Computed values

[PBEsol+U] cubic Co2ZrEr in Fm-3m, no. 225, biaxially strained by +3% in the (110) plane (remark: doubtful: the cells may be in different spin or electronic states, so their differences needn't come from the stated change): total magnetic moment per atom = 0.99 μB/atom
[r2SCAN] cubic IrCo3Mo12 in Fm-3, no. 202: total magnetic moment per atom = 0.43 μB/atom
[PBEsol+U+SOC] cubic Cu2ErMg in Fm-3m, no. 225 (remark: not the ground state): total magnetic moment per atom = 0.78 μB/atom
[PBEsol] MnCo3Pd in Imm2, -3.6% biaxial strain in the (010) plane (remark: doubtful): total magnetic moment per atom = 0.54 μB/atom
[HSE06] monoclinic GaFeInF6 in C2, no. 5, +−+− spin arrangement: total magnetic moment per atom = 0.00 μB/atom
[PBEsol] K2FeRuO6 in R3m, -1.5% uniaxial strain along [0001]: total magnetic moment per atom = 0.13 μB/atom
[HSE06] Cu3RuF7 in Cm: total magnetic moment per atom = 0.18 μB/atom
[HSE06] tetragonal BiMnAg in P4/nmm, no. 129: total magnetic moment per atom = 0.00 μB/atom